Calculated properties

At the r2SCAN+rVV10 level, a shorted capacitor of polar (Pca21) Hf0.5Zr0.5O2 (111) between Pt(111) electrodes (6 cation planes thick, ordered alloy, fcc Pt strained to fit the film, abrupt single-domain model, polarization counted from cubic fluorite, polarized from bottom to top, with one O vacancy just under cation plane 3 from the bottom (by its place in the cubic fluorite), on a site that is fourfold in the bulk, one per 45 Å², neutral cell, planes counted from the interface that the polarization points away from) (remark: not checked against measurements; an electrode reconstructed) shows a layer-resolved defect-induced band shift vs. E_F (cation layer 1) of -0.37 eV, a layer-resolved defect-induced band shift vs. E_F (cation layer 2) of -0.41 eV, a layer-resolved defect-induced band shift vs. E_F (cation layer 3) of -0.36 eV, a layer-resolved defect-induced band shift vs. E_F (cation layer 4) of -0.30 eV, a layer-resolved defect-induced band shift vs. E_F (cation layer 5) of -0.07 eV and a layer-resolved defect-induced band shift vs. E_F (cation layer 6) of -0.03 eV.